Computed values

1. RbCeAuTe3 in Cmcm, #63: r2SCAN+rVV10 average volume per atom 33.5 Å^3/atom